MACE-MPA-0 (machine-learned potential) predicts that orthorhombic RuCoAl2 in No. 65 has an isotropic shear modulus μ (Hill approximation) of 119.2 GPa, a VRH Young's modulus of 295.2 GPa, a ν_VRH of 0.238, a longitudinal wave velocity of the polycrystalline aggregate of 7.044 km s⁻¹, a transverse sound velocity vt of the polycrystalline aggregate of 4.129 km s⁻¹ and a Debye temperature from elastic wave velocities of 584.1 K. GGA-PBEsol predicts that orthorhombic BaGe2F6 in No. 71 has an atomic volume of 15.7 A^3/atom. r²SCAN+D3(BJ)-ATM gives rhombohedral SrAg2Ga in No. 166 (ε_[1-100] = -0.8%, uniaxial) an atomic volume of 23.9 A^3/atom. WC gives Na2BaP2 in I4/mmm an atomic volume of 24.5 A^3/atom. PET-MAD-S 1.6 (machine-learned potential) predicts that trigonal Hg2BeSSe2 in No. 156 has a K0 of 54 GPa. HSE predicts that monoclinic InAlTe2 in No. 12 has a calculated smallest valence-to-conduction band gap at the same k-point of 1.825 eV and a hole effective mass mh* harmonically averaged over directions of 0.747 m₀. r²SCAN predicts that rhombohedral KAlSbH in No. 160 (under biaxial strain of +2% in the (0001) plane) has a calculated band gap of 2.10 eV. HSE gives SrSi2 in P-3m1 a calculated band gap of 0.00 eV. When SrSi2 (SrSi2 type, P4332) is measured, the band gap is 0.04 eV (thermal gap from carrier density at 180-300 K, Hall carrier density).